Formula  Space group  Functional  E_f [eV atom⁻¹]
chalcopyrite CuAlSe2  I-42d  r2SCAN+rVV10  -0.74